Computed values

| formula | symmetry | theory | formation energy [eV/atom] |
|---|---|---|---|
| TiFe4S4 | I4/m | PET-OMat-S (machine-learned potential) | -0.46 |
| BaAg₃Ga | I4mm | GGA-PBEsol | -0.22 |